Computed values

At the r2SCAN+rVV10 with independent particles and G0W0's gap, at 589 nm level, Cs2Mg3Te4 (Ibam) (gap: G0W0, wavelength: 589, thickness: 500) shows a sub-direct-gap refractive index n(589 nm) of 2.15 and a birefringence at 589 nm (if below the direct band gap) of 0.002.